{"formula": "YScS2Br2", "sg": "Pmm2, no. 25", "xc": "r²SCAN+rVV10 shifted to the HSE06 gap", "lowest photon energy with direct absorption coefficient α_dir ≥ 1 μm⁻¹ [eV]": 3.60, "calculated onset energy in excess of the band gap Eg [eV]": 0.36, "lowest photon energy with direct absorption coefficient α_dir ≥ 10 μm⁻¹ [eV]": 3.85, "α_direct at λ = 589 nm [per μm]": 0.00, "photovoltaic efficiency limit of a 0.5 μm film from direct optical transitions [%]": 1.0}
{"formula": "C5H9N9", "sg": "P2_1/m, no. 11", "xc": "r²SCAN+rVV10 shifted to the HSE06 gap", "lowest photon energy with direct absorption coefficient α_dir ≥ 1 μm⁻¹ [eV]": 4.57, "calculated onset energy in excess of the band gap Eg [eV]": 0.20, "lowest photon energy with direct absorption coefficient α_dir ≥ 10 μm⁻¹ [eV]": 4.63, "α_direct at λ = 589 nm [per μm]": 0.00, "photovoltaic efficiency limit of a 0.5 μm film from direct optical transitions [%]": 0.0}
{"formula": "Np(BH4)4", "sg": "P4_2/nmc, no. 137", "xc": "r²SCAN+rVV10 shifted to the HSE06 gap", "lowest photon energy with direct absorption coefficient α_dir ≥ 1 μm⁻¹ [eV]": 5.25, "calculated onset energy in excess of the band gap Eg [eV]": 1.41, "lowest photon energy with direct absorption coefficient α_dir ≥ 10 μm⁻¹ [eV]": 5.89, "α_direct at λ = 589 nm [per μm]": 0.00, "photovoltaic efficiency limit of a 0.5 μm film from direct optical transitions [%]": 0.0}
{"formula": "Na3SmMn3O3(AsO4)3", "sg": "P6_3/m, no. 176", "xc": "r²SCAN+U shifted to the HSE06 gap", "remark": "4f levels left out", "lowest photon energy with direct absorption coefficient α_dir ≥ 1 μm⁻¹ [eV]": 3.22, "calculated onset energy in excess of the band gap Eg [eV]": 0.16, "lowest photon energy with direct absorption coefficient α_dir ≥ 10 μm⁻¹ [eV]": 4.49, "α_direct at λ = 589 nm [per μm]": 0.00, "photovoltaic efficiency limit of a 0.5 μm film from direct optical transitions [%]": 2.6}
{"formula": "Na2Cd(SO4)2 (sodium cadmium sulfate)", "sg": "C2/c, no. 15", "xc": "r²SCAN shifted to the HSE06 gap", "lowest photon energy with direct absorption coefficient α_dir ≥ 1 μm⁻¹ [eV]": 6.72, "calculated onset energy in excess of the band gap Eg [eV]": 0.72, "lowest photon energy with direct absorption coefficient α_dir ≥ 10 μm⁻¹ [eV]": 7.61, "α_direct at λ = 589 nm [per μm]": 0.00, "photovoltaic efficiency limit of a 0.5 μm film from direct optical transitions [%]": 0.0}
{"formula": "CsLiNpCl6", "sg": "P-31c, no. 163", "xc": "r²SCAN+rVV10 shifted to the HSE06 gap", "lowest photon energy with direct absorption coefficient α_dir ≥ 1 μm⁻¹ [eV]": 3.76, "calculated onset energy in excess of the band gap Eg [eV]": 0.01, "lowest photon energy with direct absorption coefficient α_dir ≥ 10 μm⁻¹ [eV]": 4.97, "α_direct at λ = 589 nm [per μm]": 0.00, "photovoltaic efficiency limit of a 0.5 μm film from direct optical transitions [%]": 0.3}
{"formula": "K2Np3O8(SeO3)2", "sg": "P-1, no. 2", "xc": "r²SCAN shifted to the HSE06 gap", "lowest photon energy with direct absorption coefficient α_dir ≥ 1 μm⁻¹ [eV]": 3.46, "calculated onset energy in excess of the band gap Eg [eV]": 0.10, "lowest photon energy with direct absorption coefficient α_dir ≥ 10 μm⁻¹ [eV]": 4.49, "α_direct at λ = 589 nm [per μm]": 0.00, "photovoltaic efficiency limit of a 0.5 μm film from direct optical transitions [%]": 1.3}
{"formula": "TiOSCl6", "sg": "P-1, no. 2", "xc": "r²SCAN+U+rVV10 shifted to the HSE06 gap", "lowest photon energy with direct absorption coefficient α_dir ≥ 1 μm⁻¹ [eV]": 3.70, "calculated onset energy in excess of the band gap Eg [eV]": 0.07, "lowest photon energy with direct absorption coefficient α_dir ≥ 10 μm⁻¹ [eV]": 3.93, "α_direct at λ = 589 nm [per μm]": 0.00, "photovoltaic efficiency limit of a 0.5 μm film from direct optical transitions [%]": 0.5}
{"formula": "Tl2(HF2)F", "sg": "Immm, no. 71", "xc": "r²SCAN+rVV10 shifted to the HSE06 gap", "lowest photon energy with direct absorption coefficient α_dir ≥ 1 μm⁻¹ [eV]": 4.32, "calculated onset energy in excess of the band gap Eg [eV]": 0.35, "lowest photon energy with direct absorption coefficient α_dir ≥ 10 μm⁻¹ [eV]": 4.61, "α_direct at λ = 589 nm [per μm]": 0.00, "photovoltaic efficiency limit of a 0.5 μm film from direct optical transitions [%]": 0.0}
{"formula": "C7H3Cl2NO4", "sg": "P-1, no. 2", "xc": "r²SCAN+rVV10 shifted to the HSE06 gap", "lowest photon energy with direct absorption coefficient α_dir ≥ 1 μm⁻¹ [eV]": 3.43, "calculated onset energy in excess of the band gap Eg [eV]": 0.07, "lowest photon energy with direct absorption coefficient α_dir ≥ 10 μm⁻¹ [eV]": 4.01, "α_direct at λ = 589 nm [per μm]": 0.00, "photovoltaic efficiency limit of a 0.5 μm film from direct optical transitions [%]": 1.6}
{"formula": "NaTlMg2Cl8", "sg": "P2/m, no. 10", "xc": "r²SCAN shifted to the HSE06 gap", "lowest photon energy with direct absorption coefficient α_dir ≥ 1 μm⁻¹ [eV]": 3.03, "calculated onset energy in excess of the band gap Eg [eV]": 0.13, "lowest photon energy with direct absorption coefficient α_dir ≥ 10 μm⁻¹ [eV]": 3.25, "α_direct at λ = 589 nm [per μm]": 0.00, "photovoltaic efficiency limit of a 0.5 μm film from direct optical transitions [%]": 4.0}
{"formula": "Cs3Sm2TbSe6", "sg": "C2/m, no. 12", "xc": "r²SCAN+rVV10 shifted to the HSE06 gap", "remark": "4f levels left out", "lowest photon energy with direct absorption coefficient α_dir ≥ 1 μm⁻¹ [eV]": 3.20, "calculated onset energy in excess of the band gap Eg [eV]": 0.64, "lowest photon energy with direct absorption coefficient α_dir ≥ 10 μm⁻¹ [eV]": 3.30, "α_direct at λ = 589 nm [per μm]": 0.00, "photovoltaic efficiency limit of a 0.5 μm film from direct optical transitions [%]": 2.2}
{"formula": "Ca2SiS4 (calcium thiosilicate)", "sg": "P2_1, no. 4", "xc": "r²SCAN shifted to the HSE06 gap", "lowest photon energy with direct absorption coefficient α_dir ≥ 1 μm⁻¹ [eV]": 4.42, "calculated onset energy in excess of the band gap Eg [eV]": 0.47, "lowest photon energy with direct absorption coefficient α_dir ≥ 10 μm⁻¹ [eV]": 4.89, "α_direct at λ = 589 nm [per μm]": 0.00, "photovoltaic efficiency limit of a 0.5 μm film from direct optical transitions [%]": 0.0}
{"formula": "BaCaTa2O7", "sg": "Immm, no. 71", "xc": "r²SCAN shifted to the HSE06 gap", "lowest photon energy with direct absorption coefficient α_dir ≥ 1 μm⁻¹ [eV]": 4.80, "calculated onset energy in excess of the band gap Eg [eV]": 0.94, "lowest photon energy with direct absorption coefficient α_dir ≥ 10 μm⁻¹ [eV]": 5.16, "α_direct at λ = 589 nm [per μm]": 0.00, "photovoltaic efficiency limit of a 0.5 μm film from direct optical transitions [%]": 0.0}
{"formula": "Cs3K3HgF8", "sg": "R-3m, no. 166", "xc": "r²SCAN shifted to the HSE06 gap", "lowest photon energy with direct absorption coefficient α_dir ≥ 1 μm⁻¹ [eV]": 6.17, "calculated onset energy in excess of the band gap Eg [eV]": 1.00, "lowest photon energy with direct absorption coefficient α_dir ≥ 10 μm⁻¹ [eV]": 6.51, "α_direct at λ = 589 nm [per μm]": 0.00, "photovoltaic efficiency limit of a 0.5 μm film from direct optical transitions [%]": 0.0}
{"formula": "CoGaF5", "sg": "C2/c, no. 15", "xc": "r²SCAN+U shifted to the HSE06 gap", "lowest photon energy with direct absorption coefficient α_dir ≥ 1 μm⁻¹ [eV]": 5.94, "calculated onset energy in excess of the band gap Eg [eV]": 0.84, "lowest photon energy with direct absorption coefficient α_dir ≥ 10 μm⁻¹ [eV]": 7.05, "α_direct at λ = 589 nm [per μm]": 0.00, "photovoltaic efficiency limit of a 0.5 μm film from direct optical transitions [%]": 0.0}
{"formula": "Cs2TiH4F10", "sg": "P2_1/c, no. 14", "xc": "r²SCAN shifted to the HSE06 gap", "lowest photon energy with direct absorption coefficient α_dir ≥ 1 μm⁻¹ [eV]": 7.27, "calculated onset energy in excess of the band gap Eg [eV]": 0.13, "lowest photon energy with direct absorption coefficient α_dir ≥ 10 μm⁻¹ [eV]": 7.47, "α_direct at λ = 589 nm [per μm]": 0.00, "photovoltaic efficiency limit of a 0.5 μm film from direct optical transitions [%]": 0.0}
{"formula": "LaMg2NbN4", "sg": "Pmn2_1, no. 31", "xc": "r²SCAN shifted to the HSE06 gap", "lowest photon energy with direct absorption coefficient α_dir ≥ 1 μm⁻¹ [eV]": 4.05, "calculated onset energy in excess of the band gap Eg [eV]": 0.54, "lowest photon energy with direct absorption coefficient α_dir ≥ 10 μm⁻¹ [eV]": 4.33, "α_direct at λ = 589 nm [per μm]": 0.00, "photovoltaic efficiency limit of a 0.5 μm film from direct optical transitions [%]": 0.0}
{"formula": "C15H12N2O3", "sg": "P2_1, no. 4", "xc": "r²SCAN+rVV10 shifted to the HSE06 gap", "lowest photon energy with direct absorption coefficient α_dir ≥ 1 μm⁻¹ [eV]": 4.51, "calculated onset energy in excess of the band gap Eg [eV]": 0.03, "lowest photon energy with direct absorption coefficient α_dir ≥ 10 μm⁻¹ [eV]": 4.61, "α_direct at λ = 589 nm [per μm]": 0.00, "photovoltaic efficiency limit of a 0.5 μm film from direct optical transitions [%]": 0.0}
{"formula": "C6H11AlCl2O", "sg": "P-1, no. 2", "xc": "r²SCAN+rVV10 shifted to the HSE06 gap", "lowest photon energy with direct absorption coefficient α_dir ≥ 1 μm⁻¹ [eV]": 7.60, "calculated onset energy in excess of the band gap Eg [eV]": 0.26, "lowest photon energy with direct absorption coefficient α_dir ≥ 10 μm⁻¹ [eV]": 7.94, "α_direct at λ = 589 nm [per μm]": 0.00, "photovoltaic efficiency limit of a 0.5 μm film from direct optical transitions [%]": 0.0}
{"formula": "C4H3Cl4O4Rb", "sg": "P-1", "xc": "r²SCAN+rVV10 shifted to the HSE06 gap", "lowest photon energy with direct absorption coefficient α_dir ≥ 1 μm⁻¹ [eV]": 5.79, "calculated onset energy in excess of the band gap Eg [eV]": 0.08, "lowest photon energy with direct absorption coefficient α_dir ≥ 10 μm⁻¹ [eV]": 6.53, "α_direct at λ = 589 nm [per μm]": 0.00, "photovoltaic efficiency limit of a 0.5 μm film from direct optical transitions [%]": 0.0}
{"formula": "Zr2(PO4)2(SO4) (zirconium phosphate sulfate)", "sg": "Cc, no. 9", "xc": "r²SCAN shifted to the HSE06 gap", "lowest photon energy with direct absorption coefficient α_dir ≥ 1 μm⁻¹ [eV]": 6.23, "calculated onset energy in excess of the band gap Eg [eV]": 0.06, "lowest photon energy with direct absorption coefficient α_dir ≥ 10 μm⁻¹ [eV]": 6.48, "α_direct at λ = 589 nm [per μm]": 0.00, "photovoltaic efficiency limit of a 0.5 μm film from direct optical transitions [%]": 0.0}
{"formula": "FrRb2At3", "sg": "P-3m1, no. 164", "xc": "r²SCAN shifted to the HSE06 gap + SOC", "lowest photon energy with direct absorption coefficient α_dir ≥ 1 μm⁻¹ [eV]": 3.05, "calculated onset energy in excess of the band gap Eg [eV]": 0.02, "lowest photon energy with direct absorption coefficient α_dir ≥ 10 μm⁻¹ [eV]": 4.34, "α_direct at λ = 589 nm [per μm]": 0.00, "photovoltaic efficiency limit of a 0.5 μm film from direct optical transitions [%]": 3.9}
{"formula": "K2ZrH6", "sg": "Ama2, no. 40", "xc": "r²SCAN shifted to the HSE06 gap", "lowest photon energy with direct absorption coefficient α_dir ≥ 1 μm⁻¹ [eV]": 4.34, "calculated onset energy in excess of the band gap Eg [eV]": 0.07, "lowest photon energy with direct absorption coefficient α_dir ≥ 10 μm⁻¹ [eV]": 4.61, "α_direct at λ = 589 nm [per μm]": 0.00, "photovoltaic efficiency limit of a 0.5 μm film from direct optical transitions [%]": 0.0}
{"formula": "C6H7IO3", "sg": "P2_1, no. 4", "xc": "r²SCAN+rVV10 shifted to the HSE06 gap", "lowest photon energy with direct absorption coefficient α_dir ≥ 1 μm⁻¹ [eV]": 3.66, "calculated onset energy in excess of the band gap Eg [eV]": 0.08, "lowest photon energy with direct absorption coefficient α_dir ≥ 10 μm⁻¹ [eV]": 3.77, "α_direct at λ = 589 nm [per μm]": 0.00, "photovoltaic efficiency limit of a 0.5 μm film from direct optical transitions [%]": 0.7}
{"formula": "Cs2CaTa2O7", "sg": "I4/mmm, no. 139", "xc": "r²SCAN shifted to the HSE06 gap", "lowest photon energy with direct absorption coefficient α_dir ≥ 1 μm⁻¹ [eV]": 4.74, "calculated onset energy in excess of the band gap Eg [eV]": 1.18, "lowest photon energy with direct absorption coefficient α_dir ≥ 10 μm⁻¹ [eV]": 5.36, "α_direct at λ = 589 nm [per μm]": 0.00, "photovoltaic efficiency limit of a 0.5 μm film from direct optical transitions [%]": 0.0}
{"formula": "ZnBeTe2", "sg": "Cm, no. 8", "xc": "r²SCAN+rVV10 shifted to the HSE06 gap", "lowest photon energy with direct absorption coefficient α_dir ≥ 1 μm⁻¹ [eV]": 3.31, "calculated onset energy in excess of the band gap Eg [eV]": 0.57, "lowest photon energy with direct absorption coefficient α_dir ≥ 10 μm⁻¹ [eV]": 3.73, "α_direct at λ = 589 nm [per μm]": 0.00, "photovoltaic efficiency limit of a 0.5 μm film from direct optical transitions [%]": 2.2}
{"formula": "MgZnSe2", "sg": "Pnma, no. 62", "xc": "r²SCAN+rVV10 shifted to the HSE06 gap", "lowest photon energy with direct absorption coefficient α_dir ≥ 1 μm⁻¹ [eV]": 3.23, "calculated onset energy in excess of the band gap Eg [eV]": 0.10, "lowest photon energy with direct absorption coefficient α_dir ≥ 10 μm⁻¹ [eV]": 4.04, "α_direct at λ = 589 nm [per μm]": 0.00, "photovoltaic efficiency limit of a 0.5 μm film from direct optical transitions [%]": 2.6}
{"formula": "Li2AgCuBr4", "sg": "Pmn2_1, no. 31", "xc": "r²SCAN+rVV10 shifted to the HSE06 gap", "lowest photon energy with direct absorption coefficient α_dir ≥ 1 μm⁻¹ [eV]": 3.43, "calculated onset energy in excess of the band gap Eg [eV]": 0.09, "lowest photon energy with direct absorption coefficient α_dir ≥ 10 μm⁻¹ [eV]": 4.92, "α_direct at λ = 589 nm [per μm]": 0.00, "photovoltaic efficiency limit of a 0.5 μm film from direct optical transitions [%]": 1.6}
{"formula": "Ca2Ta2O7 (calcium pyrotantalate)", "sg": "Cmcm, no. 63", "xc": "r²SCAN shifted to the HSE06 gap", "lowest photon energy with direct absorption coefficient α_dir ≥ 1 μm⁻¹ [eV]": 5.17, "calculated onset energy in excess of the band gap Eg [eV]": 0.74, "lowest photon energy with direct absorption coefficient α_dir ≥ 10 μm⁻¹ [eV]": 5.54, "α_direct at λ = 589 nm [per μm]": 0.00, "photovoltaic efficiency limit of a 0.5 μm film from direct optical transitions [%]": 0.0}
{"formula": "SrGa2I8", "sg": "C2/m, no. 12", "xc": "r²SCAN+rVV10 shifted to the HSE06 gap", "lowest photon energy with direct absorption coefficient α_dir ≥ 1 μm⁻¹ [eV]": 3.40, "calculated onset energy in excess of the band gap Eg [eV]": 0.14, "lowest photon energy with direct absorption coefficient α_dir ≥ 10 μm⁻¹ [eV]": 3.77, "α_direct at λ = 589 nm [per μm]": 0.00, "photovoltaic efficiency limit of a 0.5 μm film from direct optical transitions [%]": 1.7}
{"formula": "NbSeO5", "sg": "P1", "xc": "r²SCAN+rVV10 shifted to the HSE06 gap", "lowest photon energy with direct absorption coefficient α_dir ≥ 1 μm⁻¹ [eV]": 4.35, "calculated onset energy in excess of the band gap Eg [eV]": 0.15, "lowest photon energy with direct absorption coefficient α_dir ≥ 10 μm⁻¹ [eV]": 4.49, "α_direct at λ = 589 nm [per μm]": 0.00, "photovoltaic efficiency limit of a 0.5 μm film from direct optical transitions [%]": 0.0}